## polar orthorhombic hafnium oxide (space group #29), C–Si complex (C_O–Si_Hf), charge +4, at a 4-fold site of O, C1 symmetry, local vibrational mode: the 4th highest of 5
r²SCAN results
remark: its lab check passed, but had no case like this
¹²C→¹³C isotope shift of the harmonic frequency for the defect's C atom: -2.6 cm⁻¹
Δω_harm (²⁸Si→³⁰Si at defect Si): -6.8 cm⁻¹

## reaction Ir(MeCp)(cod)* + O* → Ir(cyclo[C(CH2)CHCHCHCH])(cod)* + OH* on Ir(100), cod: 1,5-cyclooctadiene
harmonic transition-state theory on RPBE//rev-vdW-DF2 results
log10 of the forward reaction rate per site in s⁻¹ at unit coverages and 200 °C: 8.2
log10 of the forward reaction rate per site in s⁻¹ at unit coverages and 300 °C: 8.8
log10 of the forward reaction rate per site in s⁻¹ at unit coverages and 400 °C: 9.3

## gaseous PdMe2(PMe3), name: dimethyl(trimethylphosphine)palladium
G0W0@ωB97X-D3(BJ)//ωB97X-D3(BJ) results
remark: not checked against measurements
BE of occupied level 13 (levels counted from the highest, degeneracies grouped): 15.7 eV
BE of occupied level 14 (levels counted from the highest, degeneracies grouped): 18.2 eV
BE of occupied level 15 (levels counted from the highest, degeneracies grouped): 20.3 eV
BE of occupied level 16 (levels counted from the highest, degeneracies grouped): 21.2 eV
BE of occupied level 17 (levels counted from the highest, degeneracies grouped): 22.8 eV
BE of occupied level 18 (levels counted from the highest, degeneracies grouped): 24.7 eV

## TaCl₅ + PH₃ → Ta(PH₂)Cl₄ + HCl (gas-phase protonolysis)
PW6B95-D3(BJ)//ωB97X-D3(BJ) results
remark: the same calculation in ωB97M-V missed its lab check on transition metals' reaction enthalpies
enthalpy of reaction at 298 K: 82.0 kJ/mol

## bcc niobium, vacancy-assisted diffusion of substitutional In on Nb sites, path: the lowest for long-range travel
GGA-PBEsol results
remark: this method makes the host too soft in shear; a rival form or path lies close; this method missed its lab check
energy barrier to migration with the cell volume changed hydrostatically by -1.5%: 0.698 eV
energy barrier to migration with the cell volume changed hydrostatically by +1.5%: 0.697 eV
migration energy at -2% biaxial strain in the (110) plane for the most favorable orientation: 0.641 eV
migration energy at +2% biaxial strain in the (110) plane for the most favorable orientation: 0.626 eV
lowest migration barrier over all orientations with uniaxial stress along [100] giving -1% strain: 0.683 eV
lowest migration barrier over all orientations with uniaxial stress along [100] giving +1% strain: 0.673 eV

## Co (space group P63/mmc), free-standing 0.79 nm thick (0001) film, 4 atomic layers, with 9.6 F atoms/nm² adsorbed in an ordered layer on the top face, 300 K, current along [11-20]
GGA-PBEsol results
remark: not checked against measurements; a lower magnetic state may have been missed
G_ball/W (ΔEF = -0.2 eV): 9.03 G₀/nm
G_ball/W (ΔEF = -0.1 eV): 8.78 G₀/nm
G_ball/W (ΔEF = +0.1 eV): 9.96 G₀/nm
G_ball/W (ΔEF = +0.2 eV): 10.3 G₀/nm

## Si dangling bond (backed by three C) with B in place of the Si near the interface of SiO2 on the polar faces of 4H-SiC (model 3), at a depth of 0.7 Å in 4H-SiC, measured from interface 1 between its Si face (0001) and SiO₂
HSE results
remark: one site in one model; this method missed its lab check
defect level (0/-1) above EV of 4H-SiC: 3.13 eV

## bare RuAl(110) surface, Co atom (bonded to 4 C and Co, and to 2 Al of the surface) of intact adsorbed dicobalt hexacarbonyl tert-butylacetylene, 1.00 nm⁻² coverage
r²SCAN ΔSCF on r²SCAN+rVV10 geometries results
remark: its lab check passed, but had no case like this; partly dissociated, with a bond stretched by over 18%; its calibration, in a metal, may not carry over; at best metastable, as a reacted form is lower; less sure for a transition metal in a compound
Co 2p3/2 BE (vs. EF, one-point calibration to experiment): 778.84 eV

## wurtzite Al₀.₆₇Sc₀.₃₃N(0001) capacitor with short-circuited Pt(111) electrodes, 8 cation planes thick, ordered alloy with zigzag chains of the rarer cation, fcc Pt strained to fit the film, abrupt single-domain model, with Hf in place of all the outermost cations at its top interface, polarized toward the top interface
r²SCAN+rVV10 results
remark: not checked against measurements
change in electron barrier height at the top interface relative to the stoichiometric interface: -1.22 eV

## reaction Co(iPr-amd)2(g) + 2 SiH2Cl2(g) → CoSi2(s) + 2 CH3CH(CH3)NCCH2(g) + 2 CH3CN(g) + C2H4(g) + 3 H2(g) + 4 HCl(g), iPr-amd: N,N'-diisopropylacetamidinate
r²SCAN+rVV10//rev-vdW-DF2 results
remark: this method missed its lab check, putting depositions too far uphill
reaction energy without zero-point or thermal corrections: 9.20 eV
thermodynamic driving force as ΔG of reaction at 200 °C, each gas at 1 bar: 1.69 eV
thermodynamic driving force as ΔG of reaction at 300 °C, each gas at 1 bar: 0.35 eV
thermodynamic driving force as ΔG of reaction at 400 °C, each gas at 1 bar: -0.98 eV

## IGZO (InGaZnO₄) (space group #10), Al–O complex (Al_Ga–Oᵢ), no cation disorder, net spin moment per supercell 1 μB in charge state +1 and 0 μB in charge state 0
HSE results
remark: such energies were too low in their lab check
vertical emission energy for radiative electron capture at charge state +1: 0.77 eV
E_opt (vertical), hole photoionization to the valence band from charge +1: 2.25 eV

## low quartz (silica), C–Li complex (C_Si–Liᵢ), charge 0, spin 1/2, about C1 symmetry, nucleus: Si with 4 O at 1.60 to 1.66 Å, 2.69 Å from the atom with the most spin
r²SCAN on HSE06 geometries results
remark: the isotropic part lacks core polarization
isotropic hyperfine interaction with the ²⁹Si nucleus: -13.5 MHz
anisotropic part b of the silicon-29 hyperfine interaction (where A∥ = a + 2b): -1.71 MHz